Computed values

At the r2SCAN+rVV10 level, Zr(NMe2)4 adsorbed on Si(100)-(2×1), with one F on each dimer atom (coverage 0.85 per nm², intact) (remark: at best metastable, as a reacted form is lower in r2SCAN+rVV10) shows a substrate deformation energy E_def,sub of 2.50 eV, a deformation energy of the adsorbate of 1.41 eV, an interaction energy of adsorbate and substrate frozen in their adsorbed geometries of -5.41 eV and a nonlocal correlation contribution to the adsorption energy (dispersion) of -0.79 eV.
According to rev-vdW-DF2 on r2SCAN+rVV10 geometries, the reaction Si-N + HCl → Si-Cl + H-N of one molecule with one Si-N bond in amorphous SiOCN (hydrogen content 11 at.%, cell composition Si40O40N18C10H14) (one representative 1.81 Å bond, attacked Si coordinated by 2 O and 2 N, leaving N by 3 Si at 106° and 127° to that bond) (remark: barely checked against measurements; the glass is a bond-switching model; probably about 0.2 eV too low, to judge by coupled cluster on molecules) has a transition state energy ETS (referenced to the free gas and pristine glass) of 1.42 eV and an energy barrier relative to the most stable pre-reaction complex at the bond of 1.42 eV.
At the HSE06 ΔSCF on r2SCAN+rVV10 geometries level, a C atom (in C4H11NSi; bonded to 3 H and C; one of 2 alike) of the adsorbed product of the step N-SiH2(NEt2)* + H → N-SiH2(NEtCHMe)* + H2 (earlier: SiH2(NEt2)2 binds at N-H and loses NEt2 as HNEt2) on β-Si3N4 (0001) with surface densities of 6.0 nm⁻² for NH2 and 6.0 nm⁻² for NH (0.67 nm⁻² coverage) (remark: not checked against measurements; the product may have lower forms) shows a core-level C 1s binding-energy shift (relative to C bonded to 3 H and C in gaseous SiH2(NEt2)2) of -0.86 eV.
At the rev-vdW-DF2 level, CH3C(O)O(ads) → CH2C(O)O(ads) + H(ads) on the Mo(110) surface shows a r(C···H) of the scissile bond in the transition structure of 1.49 Å, an imaginary frequency of the transition state (magnitude, rigid slab) of 1014 cm^-1, a net atomic Bader charges summed over the adsorbate in the transition state of -1.41 e and a ZPE(TS) − ZPE(reactant state) of -0.16 eV.